Calculated properties

DFT-r2SCAN run on SrTlO2Br in P21/m, (010) surface, 8.7 Å film finished: surface energy = 0.41 J/m2
DFT-PBEsol run on Sr2CaAu2 in P4/mbm, (101) surface, 11.8 Å film finished: surface energy = 0.73 J/m2
DFT-r2SCAN run on calcium platinum germanide (CaPt4Ge2) in P42/mnm, (001)-oriented surface, slab thickness = 3.9 Å finished: surface energy = 1.28 J/m2
r²SCAN+SOC run on intermetallic Hf3ZrIn3 in P63/m, (0001)-oriented surface, slab thickness = 12.5 Å (remark: doubtful: it includes the strain energy of another functional's geometry) finished: surface energy = 1.34 J/m2
DFT (LDA) run on α-titanium in P63/mmc, (10-11)-oriented surface, slab thickness = 19.8 Å (remark: doubtful: it includes the strain energy of another functional's geometry) finished: surface energy = 2.15 J/m2; vs measured: Ti (P63/mmc): mean surface energy 1.7 J/m²
HSEsol run on HfPo in P63/mmc, (10-10)-oriented surface, slab thickness = 12.8 Å (remark: doubtful: it includes the strain energy of another functional's geometry) finished: surface energy = 0.26 J/m2
HISS run on ordered Hf0.5Zr0.5Ga in I41md, (110)-oriented surface, slab thickness = 6.8 Å (remark: doubtful: it includes the strain energy of another functional's geometry) finished: surface energy = 1.88 J/m2
PET-OMAD-S (machine-learned potential) run on Zr8Au in I4/mmm, (100) surface, 19.1 Å film finished: surface energy = 1.83 J/m2